DFT results

Crystal	Space group	System	Theory	Remark	Result	experiment
AgBCl4	#82	-	DFT-PBEsol	-	magnetization M 0.00 Bohr magnetons per atom	-
Y2PtZn	Fm-3m	-	r2SCAN, from the optical spectrum	-	plasma frequency of the conduction electrons 4.13 eV	-
LaBi3O4S2	#12	-	DFT-HSE06	-	calculated min. direct gap 2.40 eV	-
Cs2TlBiCl6	#148	-	r2SCAN+rVV10	-	static relative permittivity 11.7	-
CsCl-type RbH	-	-	DFT-HSE06	-	magnetization M 0.00 Bohr magnetons per atom	-
Yb2Tl	#62	-	a learned potential, quasi-harmonic to first order, on a structure that the potential relaxed and DFT didn't	-	average linear thermal expansion coefficient at 300 K (machine-learning potential) 29.7 10⁻⁶/K; mean Grüneisen constant at 300 K using a machine-learned force field 1.68; thermal pressure coefficient at 300 K from a machine-learning potential 2.32 MPa/K; αa(300 K) from a machine-learned interatomic potential 40.9 10⁻⁶/K; coefficient of thermal expansion in the b direction at 300 K calculated with a machine learning interatomic potential 25.6 10⁻⁶/K; linear thermal expansion coefficient αc at 300 K calculated with a machine learning interatomic potential 22.6 10⁻⁶/K	-
Ca2TaO4	#61	-	r2SCAN+rVV10	-	formation enthalpy -3.12 eV atom⁻¹	-
K2HfAs6O12	P21/c	temperature: 300	DFT-r2SCAN	-	lattice thermal conductivity along the most conductive direction at 300 K (BTE, r2SCAN) 0.54 W/mK; average LTC at 300 K excluding isotope scattering, from r2SCAN Boltzmann transport calculations 0.41 W/mK; Γ_4ph/Γ_total of heat-carrying phonons at 300 K (r2SCAN, BTE) 19 %; phonon mean free path at which the normalized cumulative κL reaches 0.5 (BTE with r2SCAN, T = 300 K) 7.3 nm	-
thorianite (ThO2)	-	-	DFT-HSE06	-	calculated electronic band gap 6.13 eV	band gap 5.75 eV
LaBi3S6	P21/m	-	DFT-r2SCAN	-	electronic dielectric constant 9.56	-
NaSmSe2	#166	-	DD-RSH-CAM	4f levels left out	calculated electronic band gap 3.01 eV	-
Li5Cu3Co2O10	R-3m	-	r2SCAN+U	the magnetic order is undecided	magnetization M 0.10 Bohr magnetons per atom	-